DFT results

Within r2SCAN meta-GGA, Ni6RhIr [P-6m2] is found to have a net magnetization of 0.86 μB/atom. Within r2SCAN+U, Sr4NiCoFe2O12 [Cm] is found to have a net magnetization of 0.55 μB/atom.